Calculated properties

Q: What does r2SCAN+rVV10 give for Bi$_{3}$Pb (Im$\bar{3}$m)?
A: The density is 10.33 g/cm³, the energy above competing phases is 56 meV/atom, the cohesive energy is 2.63 eV/atom and the states at Fermi level is 0.48 per eV per atom.

Task: estimate the r2SCAN+U result for Cr2TeO6 (P42/mnm).
Answer: largest atomic moment 2.40 μB, magnetisation 0.00 T and lead of parallel spins over the best other order -25 meV per magnetic atom
Experiment gives it an ordered moment of 2.45 μB (for Cr, 4.2 K).

Task: estimate the r2SCAN+rVV10 result for VCu$_{2}$Te$_{2}$(11$\bar{2}$3) (R$\bar{3}$m) (remark: may be polar).
Answer: surface energy 0.94 J/m²

Task: estimate the r2SCAN result for Al$_{5}$Cu$_{4}$Ni(100) (C2/m) (treated as non-magnetic).
Answer: surface energy 1.75 J/m²

Q: What does HSE06 give for Ti$_{7}$Be$_{4}$PbSr$_{6}$BaO$_{26}$ (P1)?
A: The computed band gap is 3.26 eV.

Q: What does r2SCAN+rVV10 give for SnGeSb2Te2 (P3m1)?
A: The shear modulus is 23 GPa and the Young's modulus is 55 GPa.

Task: estimate the r2SCAN+rVV10 result for ZrPbO$_{3}$ (R3c).
Answer: shear modulus 54 GPa and Young's modulus 139 GPa

Q: What does r2SCAN+D4 give for ordered GeTe$_{0.875}$Se$_{0.125}$ (R3m)?
A: The net magnetic moment is 0.00 μB per atom.

Q: What does r2SCAN give for CoMnW$_{2}$B$_{2}$ (Pmn2$_{1}$)?
A: The largest atomic moment is 2.04 μB, the magnetisation is 0.00 T, the size of the spin polarisation at Fermi level is 0.00 % and the lead of parallel spins over the best other order is -13 meV per magnetic atom.

Q: What does r2SCAN+rVV10 give for YB (P63/mmc) (remark: the magnetic order is undecided)?
A: The net magnetic moment is 0.04 μB per atom.

Task: estimate the r2SCAN result for YLa$_{2}$C$_{2}$ (P$\bar{3}$m1).
Answer: shear modulus 18 GPa and Young's modulus 47 GPa

Task: estimate the HSE06 with spin-orbit coupling where it matters result for CaPbSe2 (I41/amd).
Answer: mean electron effective mass 0.23 electron masses